zinc-blende SiGe (F-43m), Re on Si's site, an ordered alloy, charge 0, spin 1/2, about D2d symmetry, nucleus: Ge with 3 Si at 2.41 Å and 1 Re at 2.42 Å, 2.42 Å from the atom with the most spin, mean of 4 alike by r2SCAN on HSE06 geometries => Voronoi spin population of the atom -0.009 electrons
transition state of the gas-phase protolysis Pt(CH3)(NH2)2Cp + NH3 → Pt(NH2)3Cp + CH4, on the singlet potential energy surface by ωB97X-D3(BJ) => length of the developing hydrogen–carbon bond 1.33 Å, H–C Mayer bond order (forming bond) 0.53
Pr:ZrO₂ in the antipolar Pbca phase, 12.5 cation% Pr, with compensating V_O on 3.12% of O sites, fully relaxed Zr₂₈Pr₄O₆₂ supercell, one special quasi-random structure by r2SCAN+rVV10 (remark: not checked against measurements; the polar phase is strongly distorted) => energy difference from the polar Pca2_1 phase, E − E(Pca2_1) 3.4 meV per formula unit
amorphous In-Zn-O with In:Zn = 1:2, In atom (bonded to 4 O; 3.59 Å from the defect) at an O vacancy holding two H (charge 0; as two H on metals; the missing O was bonded to 1 In and 3 Zn; nearest metals Zn at 1.8 Å, In at 1.8 Å, Zn at 2.2 Å, Zn at 2.7 Å and In at 3.2 Å) by LAK on r2SCAN geometries (remark: such values missed their lab check, which had only other elements; a learned potential made the glass) => indium-115 quadrupolar coupling C_Q -228 MHz
Ir(C2H4)2(acac) adsorbed on Ir(211) precovered with 7.7 CO per nm², 1.82 nm² cell, acac: acetylacetonate by optB88-vdW//rev-vdW-DF2 (remark: the same calculation in rev-vdW-DF2 missed its lab check on clean surfaces) => surface binding energy of the adsorbate, Eb (negative if bound) -1.15 eV
aqueous Si(OH)₃-OSi(OSiH₃)₃ + HF₂⁻ reaction (Si–O cleavage, SiO₂ cluster model), 1 M etchant, 3 more waters treated explicitly, associative channel by ωB97M-V/C-PCM//B3LYP-D4 (remark: this method missed its lab check; the change with temperature is unreliable) => lg(k/s⁻¹) per bond from Eyring theory at 80 °C and c(etchant) = 1 mol/L 2.6
pre-reaction complex of the gas-phase insertion SiH₃N(CH₃)₂ + GeH₂ → CH₃N(CH₃)SiH₂GeH₃, spin singlet by PBE0-D3(BJ)//ωB97X-D3(BJ) (remark: not checked against measurements) => relative enthalpy at 298 K (vs. separated reactants) -109.9 kJ mol⁻¹
bare monoclinic WO3(001), etch step SF4(g) → F (on 1 W) + SF3 (on 1 O) (SF4 breaking its S-F bond), 1.08 nm² cell by transition-state theory on HSE06-D3(BJ)//r2SCAN+rVV10 (remark: not checked against measurements; a higher saddle may lie on the way) => base-10 logarithm of the forward rate per unoccupied site in s⁻¹, from the gas at 1 Torr, 25 °C -16.3, base-10 logarithm of the forward rate per unoccupied site in s⁻¹, from the gas at 1 Torr, 250 °C -9.2, base-10 logarithm of the forward rate per unoccupied site in s⁻¹, from the gas at 1 Torr, 600 °C -5.3, base-10 logarithm of the forward rate constant in s⁻¹ at 25 °C, with the adsorbed state as the initial state -14.6, base-10 logarithm of the forward rate constant in s⁻¹ at 250 °C, with the adsorbed state as the initial state -3.1, base-10 logarithm of the forward rate constant in s⁻¹ at 600 °C, with the adsorbed state as the initial state 3.0
polar orthorhombic HfO₂ (Pca2₁, orthorhombic), Mg-Ti pair (Mg_Hf–Ti_Hf), energetically preferred configuration in each charge state by DD-r2SCAN (remark: not checked against measurements) => lowest principal elastic dipole moment at charge -2 and EF = Ev (positive sign: defect expands the lattice) -4.7 eV, P2 (principal elastic dipole components ordered P1 ≤ P2 ≤ P3, positive = expansive), q = -2, EF = E_VBM -0.9 eV, largest principal value of the elastic dipole tensor in charge state -2 with the Fermi level at the VBM (positive for lattice expansion) 0.4 eV
amorphous Ga₂O₃, O atom (bonded to 3 Ga; 3.04 Å from the defect) at an O vacancy (charge 0; the missing O was bonded to 2 Ga; nearest metals Ga at 1.4 Å, Ga at 1.6 Å, Ga at 2.7 Å, Ga at 3.6 Å and Ga at 3.6 Å) by DFT (r2SCAN) (remark: such values missed their lab check; a learned potential made the glass) => NQCC C_Q for ¹⁷O 6.53 MHz, electric-field-gradient (EFG) asymmetry η 0.20
wurtzite ZnO, Mg-Sn pair (Mg_Zn–Sn_Zn), charge +1, spin 1/2, about Cs symmetry, nucleus: O with 1 Sn at 2.02 Å and 3 Zn at 2.04 to 2.05 Å, 2.02 Å from the atom with the most spin, mean of 2 alike by r2SCAN on HSE06 geometries (remark: probably depends on the cell's size) => eQV_zz/h at the ¹⁷O nucleus -2.84 MHz, Voronoi spin population of the atom 0.065 electrons
amorphous Ga-Zn oxide (Ga:Zn = 1:5), Zn atom (bonded to 4 O; 3.91 Å from the defect) (the lower in coupling of 2 such) at an O vacancy holding two H (charge +2; as one H on metal and a hydroxyl; the missing O was bonded to 4 Zn; nearest metals Zn at 1.9 Å, Zn at 2.0 Å, Zn at 2.4 Å, Zn at 2.7 Å and Zn at 3.5 Å) by DFT (r2SCAN) (remark: such values missed their lab check; a learned potential made the glass) => C_Q(⁶⁷Zn) -7.9 MHz, electric-field-gradient (EFG) asymmetry η 0.48
Si₂Ge≡Si• centre near the HfO₂/SiO₂/Si₀.₇₅Ge₀.₂₅(001) interface, Si₀.₇₅Ge₀.₂₅ pseudomorphically strained to Si, 0.4 Å into the Si0.75Ge0.25 from interface 1, the upper (001) face of Si0.75Ge0.25 against SiO2, total charge 0, reaction: Si-H + H′2 → Si-H′ + HH′ by RPBE + transition-state theory with a kT/h prefactor (remark: one path at one site in one model; more than one step, with one saddle converged; the same calculation in HSE06 missed its lab check) => lg(kf/s⁻¹), ZPE-corrected, at 125 °C -19.0, lg(kf/s⁻¹), ZPE-corrected, at 400 °C -5.7, log10 of the ZPE-corrected reverse rate constant in s⁻¹ at 125 °C -15.3, log10 of the ZPE-corrected reverse rate constant in s⁻¹ at 400 °C -3.5
amorphous In-Zn-O with In:Zn = 2:1, O atom (bonded to 1 In and 3 Zn; 3.18 Å from the defect) at interstitial H (charge -1; as a hydroxyl; nearest metals Zn at 2.4 Å, In at 2.8 Å, In at 2.9 Å, In at 3.0 Å and In at 3.1 Å) by DFT (r2SCAN) (remark: not checked against measurements; a learned potential made the glass; metals trap two of the electrons, and in HSE06 such forms are almost never as stable as charge +1; without the cell's charged background, about 0.2 eV higher per unit of positive charge; with the core hole its sign may differ) => initial-state O 1s core-level shift (CLS) from the mean O binding energy in the defect-free film 0.25 eV, O 1s binding energy shift without final-state effects, relative to the same atom in the absence of the defect 0.09 eV
α-quartz GeO2 (P3121), N on O's site next to Y on Ge's site, charge +1, spin 1/2, about C1 symmetry, nucleus: O with 1 N at 1.33 Å and 1 Ge at 1.84 Å, 1.33 Å from the atom with the most spin by DD-PBE0 on HSE06 geometries (remark: a lower, rearranged state exists) => isotropic ¹⁷O HFCC -36.0 MHz, ¹⁷O anisotropic HFCC A_aniso (A∥ = A_iso + 2A_aniso) -48.6 MHz, eQV_zz/h at the ¹⁷O nucleus -11.7 MHz, Voronoi spin population of the atom 0.260 electrons
symmetric Σ7 (321)[1̄11] tilt grain boundary in NiAl (CsCl structure) decorated with Co on Al sites, solute coverage 3.26 atoms/nm² by r2SCAN + Landauer transport (remark: this method missed its lab check on pure metals' clean boundaries; the functionals differ widely on the added resistance; what a magnetic solute adds depends strongly on the functional; may not be converged) => spin-up specific resistance 1.42 fΩ m², RA of the spin-down channel alone 1.79 fΩ m²